Calculated properties

When Ge2 Sb2 Se5 (P3̄m1, No. 164) is calculated with r²SCAN+rVV10, the formation energy is -0.2 eV/atom.
When Ge1 Ni4 O8 Ti1 (F4̄3m, No. 216) is calculated with r2SCAN, the largest atomic magnetic moment is 1.63 μ_B, the magnetic polarization J is 0.00 T and the energy by which FM order is favored over the best competing order is -4 meV per magnetic atom.
We ran r2SCAN on Heusler Fe₂VSi and found that its formation energy is -0.4 eV/atom.
We ran r2SCAN on RbYO2 (R-3m) and found that its average volume per atom is 17 A^3/atom.
We ran r2SCAN on Ge1 V1 Zr1 (I4/mmm, No. 139) and found that its magnetic moment is 0.0 μB per atom.
When the (001) facet of Ag2 Mg1 Sn1 Te4 (I4̄2m, No. 121) is calculated with r²SCAN+rVV10, the IP is 5.3 eV.
When Ca1 H1 Li1 (P4/nmm, No. 129) is calculated with r2SCAN, the bulk elastic modulus is 21 GPa.
When Ca1 O4 Ru1 (P1̄, No. 2) is calculated with r2SCAN, the density ρ is 4.45 g/cm^3, the formation energy ΔEcp relative to the most competing phases is 14 meV per atom and the atomization energy per atom is 5.10 eV/atom.
We ran r2SCAN on Ag2 Mg1 S4 Sn1 (P4̄2m, No. 111) and found that its bulk elastic modulus is 57 GPa.
When the (111) facet of B6 Nb2 Ta3 (Amm2, No. 38) is calculated with r2SCAN, the surface energy γ is 3.1 J m-2.
We ran r2SCAN on Co2 Sn13 (P1̄, No. 2) and found that its formation energy is 0.1 eV/atom.
We ran r2SCAN on Cu5 Zr1 (F4̄3m, No. 216) and found that its average volume per atom is 13 A^3/atom.
When Ba2 O9 Ti5 (P4/mmm, No. 123) is calculated with r2SCAN, the average volume per atom is 12 A^3/atom.
When Mn5 Ni8 Sn3 (R3̄m, No. 166) is calculated with r2SCAN, the calculated electronic band gap is 0.0 eV.
We ran r²SCAN+rVV10 on Li1 O3 Pb1 Rb1 (P2₁/m, No. 11) and found that its average volume per atom is 16 A^3/atom.
When the (213̄0) facet of C14 Laves phase ScTc₂ is calculated with r2SCAN, the surface energy γ is 2.4 J m-2.